Calculated properties

Within optB88-vdW//r²SCAN+rVV10, the reaction O-[C2H6ClSi]* + MoCl5 → O-MoCl4* + [C2H6ClSi]Cl at a full inhibitor layer of dichlorodimethylsilane (bound by SiMe2Cl2 + H* → SiC2H6Cl* + HCl; 2.8 per nm²), less one molecule per cell, on a-SiO2 slab with 4.1 surface OH per nm² (A = 1.45 nm² per cell) (remark: not checked against measurements; from a constrained structure, not a true saddle; one patch of a glass that a learned potential made; the slab has a lower form; the true top may be higher) is found to have an E_TS relative to the separated reactants of 0.43 eV and a surface reaction barrier starting from the adsorbed state of 1.29 eV.
The reaction [C6H15O3Si]* + Hf(OtBu)4 → OtBu* + [C6H15O3Si]Hf(OtBu)3* (Hf(OtBu)4 = tetrakis(tert-butoxo)hafnium) at a full inhibitor layer of trimethoxy(propyl)silane (bound by Si(nPr)(OMe)3 → SiC6H15O3* + ½ H2; 1.9 per nm²), less one molecule per cell, on clean (0001) surface of ruthenium (A = 1.57 nm² per cell) was studied in r²SCAN+rVV10 (remark: not checked against measurements; an unconfirmed saddle), where its E_TS relative to the separated reactants equals 1.05 eV and its surface reaction barrier starting from the adsorbed state equals 2.31 eV.